Simulation summary

Compound & Space group & System & Functional & Remark & Result \\
\hline
wurtzite-type GaN with boron substituted on 8.33% of the cation sites & - & (0001) epitaxial film, biaxial strain of 0%, alloy modelled by one Ga44B4N48 SQS, spatially uniform P reversal passing through hexagonal BN-like layers & PBEsol & not checked against measurements & transition-state energy for polarization switching, relative to the initial polar state 469.1 meV per formula unit; ΔE(reversed − initial), same dopant site occupancy 0.0 meV per formula unit \\
OH-terminated amorphous Al2O3 (7.2 OH nm⁻²) & - & reaction [C2H3O2]* + Ru(EtCp)2 → EtCp* + [C2H3O2]Ru(EtCp)* (Ru(EtCp)2 = bis(ethylcyclopentadienyl)ruthenium) at a full inhibitor layer of acetic acid (bound by AcOH + OH* → C2H3O2* + H2O; 5.4 per nm²), 1.11 nm² periodic slab, gas held at 10 Pa & transition-state theory on rev-vdW-DF2//r²SCAN+rVV10 & not checked against measurements; crowded by its periodic images; from a constrained structure, not a true saddle; one patch of a glass that a learned potential made; the reference layer relaxed to a lower form; the slab has a lower form; with estimated vibrations & activation energy of the reaction from the adsorbed state, from the local Arrhenius slope at 250 °C 5.17 eV; log10(k/s⁻¹) from the adsorbed state at 250 °C -37.9 \\
Zr4Al3 & P6/mmm & aluminum vacancy (VAl) & PBEsol & the same calculation in r2SCAN missed its lab check on diffusion in compounds & effective energy of formation of the defect at 300 °C, stoichiometric crystal 2.05 eV \\
β-Si3N4(0001) substrate with reactive-site densities of 6.0 NH2/nm² and 6.0 NH/nm² & - & reaction N-H* + AlMe2Cl → N-AlMeCl* + CH4 (first ligand exchange), 1.50 nm² supercell & RPBE//r²SCAN+rVV10 & r2SCAN+rVV10 missed its lab check on barriers & activation energy from the adsorbed state 1.38 eV; transition state energy with respect to the isolated reactants 0.57 eV; reverse barrier height with respect to the products in their adsorbed state 1.30 eV \\